First-principles data

bare Pt(111), one impact of a neutral 6.8 eV Xe atom, incident at 30° from the normal, on a line that passes 0.61 Å from Pt at the top and 0.42 Å from Pt 2.3 Å below the top, slab at 0 K, depths below the host's highest atom, negative above it by r2SCAN molecular dynamics (remark: one trajectory, not a mean) -> slab kinetic energy at 118.7 fs 1.72 eV, slab kinetic energy at 160.2 fs 2.14 eV, slab kinetic energy at 196.2 fs 1.90 eV, slab kinetic energy at 232.2 fs 1.37 eV, slab kinetic energy at 268.2 fs 1.38 eV, slab kinetic energy at 304.2 fs 1.70 eV
monoclinic HfO2(-111) after fluorination to a coverage of 18.3 F/nm², one impact of a neutral 25 eV H atom, normally incident, aimed 1.14 Å from F at height 1.0 Å and 1.30 Å from Hf at depth 0.5 Å, substrate temperature 0 K, depths relative to the highest substrate atom, negative above it by r2SCAN molecular dynamics (remark: one trajectory, not a mean) -> slab kinetic energy at 42.8 fs 1.19 eV, slab kinetic energy at 84.1 fs 1.40 eV